Crystal	Space group	Method	Hole mass (at 2° from a) [m_e]	Hole mass (at 2° from the normal to the ac plane) [m_e]
Cr2Mn6Ca7SrO23	P1	r2SCAN+U	4.0	28